DFT results

## hydroxylated α-Al2O3(0001), with 15.3 bridging OH per nm², band of the symmetric Hf-O stretch of O bonded to two Al and Hf (mixed with the skeletal bend at Al bonded to six O; bend of OH bonded to two Al and Hf; one mode per cell) at the reacting site before the step O-H* + (O)2HfCl2* → (O)3HfCl* + HCl (earlier: HfCl4 binds at O-H and loses Cl as HCl, then the grafted group loses Cl as HCl to another O-H), 1.4 nm² cell
rev-vdW-DF2 results
remark: such values missed their lab check in r2SCAN+rVV10
band position (harmonic approximation): 856 cm⁻¹

## fully Cl-covered Si(111) surface (one terminal Cl per first-layer Si), band of the Si-Cl stretch of Cl bonded to Si (one mode per cell), in-plane cell area of 1.2 nm²
rev-vdW-DF2 results
band position (harmonic approximation): 561 cm⁻¹

## amorphous SiO2 with 4.1 OH per nm², gain peak (mostly the umbrella of CH3 bonded to C) in the infrared difference spectrum (after less before, reacting groups only, field normal to the surface, 20 cm-1 line width) of the step O-H* + O-Si(nPr)Cl2* → (O)2Si(nPr)Cl* + HCl (earlier: Si(nPr)Cl3 binds at O-H and loses Cl as HCl), 1.5 nm² cell
r2SCAN+rVV10 results
remark: such values missed their lab check in r2SCAN+rVV10; one small patch, and a learned potential made the glass; the product may have lower forms
band position (harmonic approximation): 1396 cm⁻¹

## bare Ir(111), band of the symmetric N-C stretch of CH3 bonded to N (one mode per cell) at the reacting site after the step SiMe3* → SiMe2* + Me* (earlier: SiMe3(NMe2) dissociates at its bond to NMe2), 1.0 nm² cell
PBEsol results
remark: such values missed their lab check in r2SCAN+rVV10; the product may have lower forms
band position (harmonic approximation): 917 cm⁻¹

## wurtzite GaN (P63mc), Be on Ga's site next to S on N's site, charge 0, Cs symmetry, local vibrational mode: the 5th highest of 5, mostly of atoms other than the defect's Be, in a phonon gap
r2SCAN results
remark: its lab check passed, but had no case like this
harmonic wavenumber ν̃: 364 cm⁻¹
ω_harm (³²S → ³⁴S, one atom 2.14 Å from the defect Be): 359 cm⁻¹

## hydroxylated m-HfO2(-111) with 2.3 terminal and 2.3 bridging OH groups per nm², band of the C-C stretch of CH3 bonded to C (mixed with the rock of CH3 bonded to C; bend of CH bonded to two C and Ru; the lower in wavenumber of 2 such; one mode per cell) at the reacting site after the step O-H* + Ru(EtCp)(dmpd) → O-Ru(EtCp)* + Hdmpd (dmpd = 2,4-dimethylpentadienyl), in-plane cell area of 1.3 nm²
PBEsol results
remark: such values missed their lab check in r2SCAN+rVV10; the product may have lower forms
band position (harmonic approximation): 964 cm⁻¹

## β-Si3N4(0001) surface terminated with 6.0 NH2 and 6.0 NH per nm², gain peak (mostly the scissor of NH2 bonded to Si) in the infrared difference spectrum (after less before, reacting groups only, field normal to the surface, 20 cm-1 line width) of the step N-H* + Ru(EtCp)(dmpd) → N-Ru(EtCp)* + Hdmpd (dmpd = 2,4-dimethylpentadienyl), in-plane cell area of 1.5 nm²
r2SCAN+rVV10 results
remark: such values missed their lab check in r2SCAN+rVV10; the product may have lower forms
band position (harmonic approximation): 1507 cm⁻¹

## bare Ru(0001), band of the skeletal bend at C bonded to O, two Ru and W (mixed with the skeletal bend at C bonded to O and W; skeletal bend at W bonded to five C and four Ru; the highest in wavenumber of 3 such; one mode per cell) at the reacting site before the step W(CO)5* → W(CO)4* + CO* (earlier: W(CO)6 dissociates at its bond to CO), 1.0 nm² cell
rev-vdW-DF2 results
remark: such values missed their lab check in r2SCAN+rVV10
band position (harmonic approximation): 507 cm⁻¹

## 2H-MoS2 (P63/mmc), C on S's site next to C on S's site, 2H polytype, at the measured lattice, charge -1, D3h symmetry, local vibrational mode: the highest of 5, shared by the defect's C and C
PBEsol results
harmonic wavenumber ν̃: 721 cm⁻¹

## a-InGaZnO4 with 6.9 surface OH sites per nm², band of the O-H stretch of hydrogen-bonded OH bonded to Ga (one mode per cell) at the reacting site after the step O-SnMe3* + H2O → O-SnMe2(OH)* + CH4 (earlier: SnMe4 binds at O-H and loses Me as CH4), in-plane cell area of 1.2 nm²
rev-vdW-DF2 results
remark: such values missed their lab check in r2SCAN+rVV10; one small patch, and a learned potential made the glass; the product may have lower forms
band position (harmonic approximation): 3306 cm⁻¹

## Mo(110)-(2×1)-O with O in threefold hollows at half-monolayer coverage, band of the up-and-down vibration of H bonded to three Mo (mixed with the in-plane vibration of H bonded to three Mo; one mode per cell) at the reacting site after the step H2O → OH* + H* (H2O dissociates at a bond to H), in-plane cell area of 1.1 nm²
rev-vdW-DF2 results
remark: such values missed their lab check in r2SCAN+rVV10; the product may have lower forms
band position (harmonic approximation): 1353 cm⁻¹